Q: What does r2SCAN+U give for Pt2TiO6 (Pnma, orthorhombic)?
A: The B_0 is 110 GPa.

Task: estimate the r2SCAN+rVV10 result for K2Mg3Te4 (P1).
Answer: mean atomic volume 34.3 A^3/atom

Task: estimate the r2SCAN+rVV10 result for Ba3SnS4 (R3m, rhombohedral).
Answer: mass per unit volume 4.36 g/cm3, ΔE vs. competing phases 7 meV atom⁻¹ and cohesive energy 4.79 eV per atom

Q: What does DFT (r2SCAN) give for the (100) surface of Ag2PdWS4 (P-42m)?
A: The E_vac − E_VBM is 3.91 eV.

Q: What does DFT (r2SCAN) give for Ta4GeSi7 (P6222)?
A: The net magnetic moment μ is 0.00 μB/atom.

Task: estimate the DFT (r2SCAN) result for Cu2HgTiSe4 (P-42m, tetragonal) (temperature: 300).
Answer: r2SCAN BTE lattice thermal conductivity along c at 300 K 1.30 W/(m K)

Task: estimate the DFT (r2SCAN) result for L12 HfPt3.
Answer: modulus of elasticity in shear 119 GPa and Young's modulus of elasticity 309 GPa

Q: What does DFT (r2SCAN) give for the (210) surface of Ni2Ge (Pnma) (no spin)?
A: The E_vac − E_F is 4.87 eV.

Q: What does hybrid DFT (HSE06) give for Hg2SnSe4 (P212121, orthorhombic)?
A: The computed smallest valence-to-conduction band separation at the same k-point is 0.87 eV.

Task: estimate the r2SCAN+U result for ordered W0.5Mo1.5O3 (P1, triclinic).
Answer: modulus of elasticity in shear 67 GPa and Young's modulus of elasticity 179 GPa

Q: What does DFT (r2SCAN) give for the (010) surface of Cs3Ag (Cmcm)?
A: The specific surface energy is 0.10 J m-2.

Task: estimate the G₀W₀@r2SCAN, with spin-orbit coupling where it matters, averaged at 300 K, over all directions result for Na6LiSc14As7S14 (R-3, rhombohedral) (start: r²SCAN, carriers: electrons).
Answer: ⟨m_e*⟩ (G₀W₀) 0.52 mₑ

Task: estimate the r2SCAN+U result for Li2PbNiO4 (P2/c).
Answer: modulus of elasticity in shear 48 GPa and Young's modulus of elasticity 125 GPa

Q: What does the Boltzmann equation for a metal (r2SCAN, scaled by Ziman's formula, with PBEsol's spin-orbit correction) give for Pt3TeSe2 (P-3m1, trigonal) (spin-orbit: if heavy)?
A: The phonon-limited resistivity at 77 K from the Ziman formula (r2SCAN, including any spin-orbit correction) is 4.23 micro-ohm cm.

Q: What does DFT (r2SCAN) give for SrNdGaGeO6 (P-1, triclinic)?
A: The B_0 is 191 GPa.

Task: estimate the DFT (PBEsol) result for ordered Hf0.75Ti0.25N (I4/mmm, tetragonal).
Answer: formation energy from the elements -1.87 eV per atom